Computed values

B3LYP-D4/C-PCM with 12 explicit outer waters gives [Mg(C6H5O7)(OH)(H2O)2]2− in water (octahedral, singlet, ligand bound by 1 alcohol OH and 2 carboxyl O, protonated at coordinated alcohol O; ligand, in any protonation state: citrate) an average Mg–O(carboxyl) bond length of 2.104 angstrom, a mean interatomic distance from Mg to the ligand's alcoholic OH of 2.123 angstrom, an average Mg–O(hydroxide) bond length of 1.994 angstrom, a d_avg(Mg–OH₂) of 2.104 angstrom, a count of donated hydrogen bonds to outer-sphere water of 4 and a no. of H-bonds accepted from outer H₂O of 13.